First-principles data

With r2SCAN on r2SCAN+rVV10 geometries, we obtain for intact adsorbed TiI4 on α-cristobalite SiO₂(101) surface with 4.9 single silanol groups per nm² (coverage 0.61 per nm²) an adsorbate-induced vacuum level shift relative to the adsorbate-free surface of 0.26 eV.